Computed values

Be2ZnSe3 (33-1) (space group Cc), outermost layer ZnBe2Se2, subsurface Se, from the bulk band edges
functional: DFT (r2SCAN)
ionization potential: 6.08 eV

VO2(M2) (space group C2/m)
functional: r2SCAN+U
distance between the nearest vanadium and oxygen atoms: 1.77 Å

Ca5Si2N6 (space group C2/m), Ca self-interstitial, optimal growth conditions for forming the defect
functional: r2SCAN with HSE06 band edges
remark: further charges may be stable
ΔH_f (E_F = E_VBM + E_g/2): 1.46 eV

wurtzite AlN (space group P63mc), Zn on Al's site next to interstitial H
functional: hybrid DFT (HSE06)
defect magnetic moment μ in the q = +1 state: 1 μB
defect magnetic moment μ in the q = 0 state: 0 μB
defect magnetic moment μ in the q = -2 state: 0 μB